{"formula": "Cr(PO4)F", "sg": "P-1", "xc": "r2SCAN+U", "second-order elastic constant C45 [GPa]": 21.1, "second-order elastic constant C46 [GPa]": 6.2, "second-order elastic constant C56 [GPa]": 9.5}
{"formula": "Sr2Ni3ZnGe4", "sg": "P-4m2", "xc": "r2SCAN", "unscreened Drude plasma frequency ħω_p [eV]": 4.71, "minimum principal-axis bare plasma energy ħω_p,min [eV]": 3.63, "lowest plasmon frequency [eV]": 14.51, "localized surface plasmon resonance quality factor −ε_1/ε_2 at 633 nm": 0.52, "solar absorptance α_s (opaque) [%]": 40, "visible transmittance T_vis at a film thickness of 10 nm [%]": 44}